Computed values

Q: What does PBEsol give for a Sc atom occupying an Yb lattice site (20-fold site) in YbCuAl₂ in C2/m (1 in 9)?
A: The substitution energy is 0.25 eV.

Task: estimate the r2SCAN+rVV10 result for the (010) CoNiAs surface in Pnma (3.5 Å film).
Answer: surface energy 1.63 J/m2

Task: estimate the r2SCAN result for HgTl₂SnI₄ in C2/m.
Answer: volume 39.8 Å³/atom

Task: estimate the r2SCAN+D3(BJ)-ATM result for a nanosheet of RhTeBr in C2/m (3 layers).
Answer: electron affinity 4.46 eV